1. rutile TiO2, interstitial H atom, charge 0, spin 1/2, about C1 symmetry, nucleus: H with 1 O at 0.98 Å and 1 Ti at 2.39 Å, part of the defect, 2.5 Å from the atom with the most spin: PBEsol on HSE06 geometries ¹H isotropic hyperfine coupling constant 0.00 MHz, ¹H dipolar hyperfine coupling T (A∥ = a_iso + 2T) 1.90 MHz, ∫(ρ↑ − ρ↓) dV over the atom's Voronoi cell 0.001 electrons
2. β-Si3N4(0001) surface with OH and NH densities of 6.0 and 6.0 nm⁻², respectively, reaction O-H* + MoO2Br2 → O-MoO2Br* + HBr, in-plane cell area 1.50 nm²: ωB97M-V//r2SCAN+rVV10 with a CCSD(T) cluster correction (remark: not checked against measurements; the slab has a lower form) reaction energy before product desorption, relative to the separated reactants -0.18 eV, overall reaction energy, separated reactants to separated products 0.00 eV, by-product desorption energy 0.18 eV